| compound | case | method | remark | result |
|---|---|---|---|---|
| amorphous ternary oxide containing indium and zinc in a mole ratio of 5 to 1 | In atom (bonded to 5 O at 2.09 to 2.20 Å), pristine, quenched model 5 | r2SCAN with semicore states | such values missed their lab check, which had only other elements; a learned potential made the glass | quadrupole coupling C_Q of ¹¹⁵In 120 MHz |
| amorphous In-Zn oxide (In:Zn = 2:1) | In atom (bonded to 6 O; 3.37 Å from the defect) at an O vacancy with one H 3.3 Å away (charge -1; as H on metal; the missing O was bonded to 3 In and 1 Zn; the metals nearest to the vacant site are In at 1.8 Å, In at 1.9 Å, In at 2.0 Å, In at 3.4 Å and In at 3.5 Å) | DFT-r2SCAN | such values missed their lab check, which had only other elements; a learned potential made the glass; metals trap two of the electrons, and in HSE06 such forms are almost never as stable as charge +1 | quadrupole coupling C_Q of ¹¹⁵In -192 MHz; field-gradient asymmetry η 0.30 |
| amorphous In-Ga-Zn oxide (In:Ga:Zn = 3:2:1) | In atom (bonded to 5 O; to 6 O without the defect; 2.73 Å from the defect) at an O vacancy holding one H (charge +1; as H on metal; the missing O was bonded to 2 In, 1 Ga and 1 Zn; nearest metals Ga at 1.9 Å, Zn at 2.1 Å, In at 2.3 Å, In at 2.7 Å and In at 3.2 Å) | HSE06 on r2SCAN geometries | such values missed their lab check, which had only other elements; a learned potential made the glass | quadrupole coupling C_Q of ¹¹⁵In 202 MHz |
| amorphous In-Ga-Zn oxide (In:Ga:Zn = 2:3:1) | In atom (bonded to 5 O and 1 H; to 6 O without the defect; 2.07 Å from the defect) at an O vacancy holding one H (charge +1; as H on metal; the missing O was bonded to 1 In, 2 Ga and 1 Zn; nearest metals Ga at 1.8 Å, Zn at 2.2 Å, In at 2.4 Å, Ga at 3.1 Å and Zn at 3.5 Å) | DFT-r2SCAN | such values missed their lab check, which had only other elements; a learned potential made the glass; includes a lasting rearrangement of the glass | quadrupole coupling C_Q of ¹¹⁵In 212 MHz; field-gradient asymmetry η 0.60 |